Computed values

When a neutral Si-on-Ge antisite in GeSi3 [Pmmn] (32-atom cell, Si-rich) is calculated with DFT (LDA), the formation energy is 0.01 eV.